## V11Ir (space group Immm), 193Ir Mössbauer spectrum
r2SCAN results
Ir isomer shift δ (vs. Ir metal): 2.15 mm/s

## Fe2Sb3Te (space group Pm)
r2SCAN results
minimum iron–tellurium bond distance d_min: 2.55 Å
minimum iron–antimony bond distance d_min: 2.56 Å

## Ni3Rh2Ga8 (space group Cmmm)
r2SCAN results
minimum nickel–gallium bond distance d_min: 2.45 Å
minimum rhodium–gallium bond distance d_min: 2.45 Å

## Mg2Pd4InSb (space group R-3m)
r2SCAN results
interband part of Im ε(ω) at a photon energy of 3 eV: 11
interband part of Im ε(ω) at a photon energy of 5 eV: 5.9